- α-quartz SiO2(0001) with a geminal silanol density of 9.7 nm⁻², Cl atom (bonded to Al; accepting an H bond from O) of intact adsorbed AlMe2Cl, surface coverage 0.70 nm⁻²: HSE06 ΔSCF on r²SCAN+rVV10 geometries (remark: not checked against measurements) core-level Cl 2p3/2 binding-energy shift (relative to Cl bonded to Al in gaseous AlMe2Cl) -1.10 eV
- amorphous InGaZnO4 with 6.9 OH per nm², Cl atom (bonded to Ti, and to In of the surface) of intact adsorbed TiCl4, coverage 0.86 per nm²: HSE06 ΔSCF on r²SCAN+rVV10 geometries (remark: not checked against measurements; one small patch, and a learned potential made the glass; the surface is metastable, as it has a lower form; a bond of the surface opens) core-level Cl 2p3/2 binding-energy shift (relative to Cl bonded to Ti in gaseous TiCl4) -2.03 eV
- hydroxylated monoclinic HfO2(-111), with 2.3 terminal OH and 2.3 bridging OH per nm², Cl atom (in Cl3Ti; bonded to Ti) of the adsorbed product of the step O-H* + TiCl4 → O-TiCl3* + HCl, coverage 0.76 per nm²: PBEsol ΔSCF on r²SCAN+rVV10 geometries (remark: not checked against measurements; the product may have lower forms) core-level Cl 2p3/2 binding-energy shift (relative to Cl bonded to Ti in gaseous TiCl4) -2.78 eV
- bare Ru(0001), Cl atom (bonded to Hf, and to 2 Ru of the surface; one of 2 alike) of intact adsorbed HfCp2Cl2, coverage 0.99 per nm²: r²SCAN ΔSCF on r²SCAN+rVV10 geometries (remark: not checked against measurements; at best metastable, as a reacted form is lower) core-level Cl 2p3/2 binding-energy shift (relative to Cl bonded to Hf in gaseous HfCp2Cl2, after adding the adsorbate-free surface's work function) 0.08 eV, initial-state part of the Cl 2p3/2 shift (relative to Cl bonded to Hf in gaseous HfCp2Cl2, after adding the adsorbate-free surface's work function) 2.78 eV, final-state (screening) part of the Cl 2p3/2 shift (relative to Cl bonded to Hf in gaseous HfCp2Cl2, after adding the adsorbate-free surface's work function) -2.70 eV
- adsorbate-free Ir(111), Cl atom (in Cl4Ta; bonded to Ta) of the adsorbed product of the step TaCl5 → TaCl4* + Cl*, surface coverage 0.98 nm⁻²: PBEsol ΔSCF on r²SCAN+rVV10 geometries (remark: not checked against measurements; the product may have lower forms) core-level Cl 2p3/2 binding-energy shift (relative to Cl bonded to Ta in gaseous TaCl5, the mean over its unlike such atoms, after adding the adsorbate-free surface's work function) -1.82 eV
- 2×1-reconstructed Si(100) slab with both atoms of every dimer singly H-terminated, Cl atom (bonded to In; one of 3 alike) of intact adsorbed InCl3, surface coverage 0.85 nm⁻²: r²SCAN ΔSCF on r²SCAN+rVV10 geometries (remark: not checked against measurements; at best metastable, as a reacted form is lower) core-level Cl 2p3/2 binding-energy shift (relative to Cl bonded to In in gaseous InCl3) -2.37 eV, initial-state part of the Cl 2p3/2 shift (relative to Cl bonded to In in gaseous InCl3) -0.78 eV, final-state (screening) part of the Cl 2p3/2 shift (relative to Cl bonded to In in gaseous InCl3) -1.59 eV
- adsorbate-free Mo(110), Cl atom (bonded to 3 Mo of the surface; one of 2 alike) of reacted Cl2 (split into 2 × Cl (on Mo)), surface coverage 0.89 nm⁻²: PBEsol ΔSCF on r²SCAN+rVV10 geometries (remark: not checked against measurements; other products may be lower) core-level Cl 2p3/2 binding-energy shift (relative to Cl bonded to Cl in gaseous Cl2, after adding the adsorbate-free surface's work function) -3.67 eV